DFT results

- NiAl(110) (clean surface), reaction MoO2Cl2 → MoOCl2* + O*, slab cell with a surface area of 0.92 nm²: r2SCAN+rVV10 (remark: other bonds change too) Bader charge of the reacting Ni atom at the transition state -2.00 e, Bader charge of the reacting Al atom at the transition state 1.99 e, Bader charge of the reacting Mo atom at the transition state 1.61 e, Bader charge of the reacting O atom at the transition state -1.57 e